First-principles data

Q: What does PBE+D3(BJ) give for rhombohedral BaPb3 (space group R-3m) (-2% uniaxial strain along [0001])?
A: The electronic density of states near the Fermi level (within about 0.4 eV) is 0.478 states/eV per atom, the E(ε) − E(0) is 2.455 meV per atom and the σ_uniaxial (tensile > 0) is -1.170 GPa.

Task: estimate the revPBE result for orthorhombic HfWTi2O8 (space group C222).
Answer: net magnetization 0.1 Bohr magnetons per atom

Q: What does rigid-ion Morse (force field) give for rhombohedral scandium aluminate (space group R3c) (remark: without LO-TO splitting)?
A: The ω_max(Γ) is 827 cm-1.

Q: What does DFT (PBE) give for an ultrathin sheet of niobium diselenide (-0.75% biaxial strain in its plane) (remark: without LO-TO splitting)?
A: The ω_max(Γ) is 290 cm-1.

Q: What does DFT (PBE) give for trigonal Pb3SnTi2O9 (space group P-3m1)?
A: The electron effective mass m* is 0.89 m_0.

Q: What does HSE06@PBE give for rhombohedral RbYF4 (space group R-3m)?
A: The calculated electronic band gap is 9.3 eV.

Task: estimate the GLLB-SC result for monoclinic WMo3S2Se6 (space group Cm) (-1.5% biaxial strain in the (100) plane).
Answer: calculated direct band gap 1.665 eV

Task: estimate the GFN1-xTB (tight binding) result for B1 aluminum arsenide (-3% biaxial strain in the (001) plane).
Answer: E(ε) − E(0) 23.91 meV per atom and mean biaxial stress (tension positive) -8.524 GPa

Task: estimate the SCAN result for tetragonal HfZrGe2O8 (space group I-4m2) (on the lattice of HfZrSi2O8).
Answer: calculated electronic band gap 5.8 eV

Task: estimate the MACE-MPA-0 (machine-learned potential) result for orthorhombic Ag2InAlSe4 (space group Ama2).
Answer: transverse acoustic velocity v_T in polycrystalline form 1.504 km s⁻¹ and Θ_D (elastic) 168.0 K

Task: estimate the r2SCAN meta-GGA result for cubic Na2TaNbO6 (space group Fm-3m) (+2% uniaxial strain along [110], other dimensions held) (remark: doubtful).
Answer: reciprocal of the direction-averaged inverse hole effective mass 1.621 m_0

Q: What does r2SCAN meta-GGA give for Zn2InAlO5 (space group P63/mmc) (+2% biaxial strain in the (0001) plane) (remark: without LO-TO splitting)?
A: The ω_max(Γ) is 763 cm-1.

Q: What does DFT (PBEsol) give for orthorhombic Mg4CdO5 (space group Immm) (remark: without LO-TO splitting)?
A: The ω_max(Γ) is 607 cm-1.

Q: What does HSE06 hybrid DFT give for rhombohedral InScZnO4 (space group R3m)?
A: The calculated direct band gap is 3.630 eV.

Q: What does HSE06@PBE give for orthorhombic HZO (space group Pmmn) (+2% biaxial strain in the (001) plane)?
A: The calculated electronic band gap is 5.9 eV.

Q: What does DFT-LDA give for orthorhombic SnGe2O6 (space group C222)?
A: The cell volume per atom is 18 Å³/atom.